* MnSe (P63/mmc), spins up-down-up-down: PBEsol near-Fermi-level density of states (DOS, window half-width ≈ 0.4 eV) 0.401 states/eV per atom, largest local spin magnetic moment μ_spin 3.715 Bohr magnetons, ΔE vs. the calculation with initially parallel spins -164.5 meV per Mn atom
* InB6N4As3 (Imm2), -0.8% biaxial strain in the (010) plane: PBEsol near-Fermi-level density of states (DOS, window half-width ≈ 0.4 eV) 0.085 states/eV per atom, E_strained − E_unstrained 1.969 meV atom⁻¹, mean in-plane stress σ_∥ (positive = tensile) -3.779 GPa
* hexagonal ordered TiSe1.5Te0.5 (P-6m2): PBEsol+SOC near-Fermi-level density of states (DOS, window half-width ≈ 0.4 eV) 0.684 states/eV per atom
* tetragonal Ag3La2Sn6 (I4mm): r²SCAN near-Fermi-level density of states (DOS, window half-width ≈ 0.4 eV) 0.406 states/eV per atom
* cubic MnMoVW (P-43m): r²SCAN near-Fermi-level density of states (DOS, window half-width ≈ 0.4 eV) 0.495 states/eV per atom, relative energy vs. F-43m ordering 3.249 meV atom⁻¹
* orthorhombic GeHfRu (Pnma): optB88-vdW near-Fermi-level density of states (DOS, window half-width ≈ 0.4 eV) 0.438 states/eV per atom
* hexagonal Sb2Sc3Te (P63/mmc), +2% uniaxial strain along [1-100]: HSE06 near-Fermi-level density of states (DOS, window half-width ≈ 0.4 eV) 0.328 states/eV per atom
* Sr4TiRuO8 (Cmmm): PBEsol near-Fermi-level density of states (DOS, window half-width ≈ 0.4 eV) 0.268 states/eV per atom, spin polarisation in the vicinity of the Fermi level -84.87 %, largest local spin magnetic moment μ_spin 1.331 Bohr magnetons
* monoclinic La8Pt2S3Se2Te (C2/m), -0.75% biaxial strain in the (100) plane: r2SCAN+SOC near-Fermi-level density of states (DOS, window half-width ≈ 0.4 eV) 0.638 states/eV per atom
* VSnPtSe6 (Cm), no spin: mBEEF near-Fermi-level density of states (DOS, window half-width ≈ 0.4 eV) 0.479 states/eV per atom
* tetragonal Co3Fe8MnPd4 (P4mm): HSE06 near-Fermi-level density of states (DOS, window half-width ≈ 0.4 eV) 0.348 states/eV per atom, spin polarisation in the vicinity of the Fermi level -40.48 %, largest local spin magnetic moment μ_spin 3.909 Bohr magnetons
* orthorhombic B4Ir5Lu2 (Fmmm): HSEsol+SOC near-Fermi-level density of states (DOS, window half-width ≈ 0.4 eV) 0.205 states/eV per atom
* orthorhombic InIrSr (Pnma): r²SCAN near-Fermi-level density of states (DOS, window half-width ≈ 0.4 eV) 0.446 states/eV per atom
* NiTi (P-3), +1% biaxial strain in the (0001) plane: r²SCAN near-Fermi-level density of states (DOS, window half-width ≈ 0.4 eV) 1.108 states/eV per atom, E_strained − E_unstrained 1.446 meV atom⁻¹, mean in-plane stress σ_∥ (positive = tensile) 1.615 GPa
* orthorhombic BaGe6 (Cmcm): HSE06 near-Fermi-level density of states (DOS, window half-width ≈ 0.4 eV) 0.220 states/eV per atom
* trigonal Re2S5Te3W2 (P3m1), -2% biaxial strain in the (0001) plane: r2SCAN+D3(BJ) near-Fermi-level density of states (DOS, window half-width ≈ 0.4 eV) 0.312 states/eV per atom, E_strained − E_unstrained 11.45 meV atom⁻¹, mean in-plane stress σ_∥ (positive = tensile) -4.862 GPa
* Hf4Fe4Cu2Rh2AlIn3 (Fmm2), -1% biaxial strain in the (001) plane: r²SCAN near-Fermi-level density of states (DOS, window half-width ≈ 0.4 eV) 0.632 states/eV per atom, spin polarisation in the vicinity of the Fermi level -8.81 %, largest local spin magnetic moment μ_spin 2.132 Bohr magnetons
* WMoRu5Ir (C2): PBEsol near-Fermi-level density of states (DOS, window half-width ≈ 0.4 eV) 0.844 states/eV per atom, relative energy vs. Amm2 ordering 0.383 meV atom⁻¹
* tetragonal Ag4Bi3Ca4Sb (I4mm): r²SCAN near-Fermi-level density of states (DOS, window half-width ≈ 0.4 eV) 0.074 states/eV per atom, G_Hill 22.75 GPa, E_Hill 58.86 GPa, single-crystal elastic constant C11 70.09 GPa, single-crystal elastic constant C12 33.22 GPa, single-crystal elastic constant C13 36.50 GPa
* Bi2Ir2O7 pyrochlore, +0.75% biaxial strain in the (111) plane: PBEsol near-Fermi-level density of states (DOS, window half-width ≈ 0.4 eV) 0.344 states/eV per atom, E_strained − E_unstrained 1.323 meV atom⁻¹, mean in-plane stress σ_∥ (positive = tensile) 2.514 GPa
* orthorhombic Cr3Rh13 (Amm2), at 4 GPa: PBEsol near-Fermi-level density of states (DOS, window half-width ≈ 0.4 eV) 1.156 states/eV per atom, spin polarisation in the vicinity of the Fermi level 7.41 %
* monoclinic Ca4Cu2OS5 (C2/m): r²SCAN near-Fermi-level density of states (DOS, window half-width ≈ 0.4 eV) 0.089 states/eV per atom
* tetragonal Au2CrPt9 (P4/mmm): HISS near-Fermi-level density of states (DOS, window half-width ≈ 0.4 eV) 0.471 states/eV per atom, spin polarisation in the vicinity of the Fermi level -4.70 %, largest local spin magnetic moment μ_spin 3.178 Bohr magnetons
* monoclinic C4H12AuN2O6 (C2/c): TM near-Fermi-level density of states (DOS, window half-width ≈ 0.4 eV) 0.111 states/eV per atom
* Co3RuPtNi3 (Fmmm): MVS near-Fermi-level density of states (DOS, window half-width ≈ 0.4 eV) 0.975 states/eV per atom, spin polarisation in the vicinity of the Fermi level -68.87 %, largest local spin magnetic moment μ_spin 2.093 Bohr magnetons
* La2AsSe (Pmmn): HISS near-Fermi-level density of states (DOS, window half-width ≈ 0.4 eV) 0.325 states/eV per atom
* La12Ga3Al (P4/mmm): r2SCAN+SOC near-Fermi-level density of states (DOS, window half-width ≈ 0.4 eV) 1.111 states/eV per atom
* tetragonal CrHg3 (I4/mmm): PBEsol (remark: not the ground state) near-Fermi-level density of states (DOS, window half-width ≈ 0.4 eV) 0.487 states/eV per atom, largest local spin magnetic moment μ_spin 3.805 Bohr magnetons, magnetocrystalline anisotropy energy E_MCA (positive favors an easy axis) -0.069 meV atom⁻¹, K_u -0.553 MJ/m³, atomic orbital magnetic moment (most magnetic element) -0.070 Bohr magnetons, G_Hill 7.42 GPa
* orthorhombic AsW (Cmcm): r2SCAN+SOC near-Fermi-level density of states (DOS, window half-width ≈ 0.4 eV) 0.517 states/eV per atom
* trigonal Se7Sn5 (P-3m1), on the lattice of Sn5Te7: r2SCAN+rVV10 near-Fermi-level density of states (DOS, window half-width ≈ 0.4 eV) 0.386 states/eV per atom
* trigonal Mg2Pb3S6Sn (P3m1): PBEsol near-Fermi-level density of states (DOS, window half-width ≈ 0.4 eV) 0.052 states/eV per atom
* tetragonal CuGa3 (P42/mnm): PBEsol near-Fermi-level density of states (DOS, window half-width ≈ 0.4 eV) 0.401 states/eV per atom